## monoclinic Ag₄ZrTe₃S (Cm)
hybrid DFT (HSE06) results
avg. 1NN shell distance (Zr site): 2.415 angstrom